{"compound": "Zn2Si2PAs3", "space_group": "C2", "method": "DFT (r2SCAN)", "relative permittivity ε_r (electronic contribution, averaged over directions)": 10.58, "mean long-wavelength refractive index": 3.253}
{"compound": "CuPS3", "space_group": "P42/mnm", "system": "+3.6% uniaxial strain along [001], other dimensions held", "method": "DFT (PBEsol)", "remark": "doubtful", "relative permittivity ε_r (electronic contribution, averaged over directions)": 7.537, "mean long-wavelength refractive index": 2.745}
{"compound": "Ba2LaTaO6", "space_group": "R-3", "method": "DFT (r2SCAN)", "relative permittivity ε_r (electronic contribution, averaged over directions)": 4.312, "mean long-wavelength refractive index": 2.076, "birefringence (n_e − n_o)": -0.026}
{"compound": "Mg4HgSTe4", "space_group": "R3m", "method": "DFT (PBEsol)", "remark": "doubtful", "relative permittivity ε_r (electronic contribution, averaged over directions)": 6.922, "mean long-wavelength refractive index": 2.631}
{"compound": "InGaMo2O8", "space_group": "P-3m1", "method": "DFT (r2SCAN)", "relative permittivity ε_r (electronic contribution, averaged over directions)": 3.589, "mean long-wavelength refractive index": 1.895, "birefringence (n_e − n_o)": -0.103}
{"compound": "alpha-zinc chloride", "method": "DFT (PBEsol)", "relative permittivity ε_r (electronic contribution, averaged over directions)": 2.989, "mean long-wavelength refractive index": 1.729, "birefringence (n_e − n_o)": 0.031, "experiment": "refractive index 1.687 (α, at 589 nm, lower of two principal indices)"}
{"compound": "Ba3W2O9", "space_group": "R-3m", "method": "r2SCAN+D3(BJ)", "relative permittivity ε_r (electronic contribution, averaged over directions)": 4.492, "mean long-wavelength refractive index": 2.119, "birefringence (n_e − n_o)": -0.132}
{"compound": "PbZn3Se2Te2", "space_group": "Cm", "method": "DFT (PBEsol)", "relative permittivity ε_r (electronic contribution, averaged over directions)": 10.17, "mean long-wavelength refractive index": 3.189}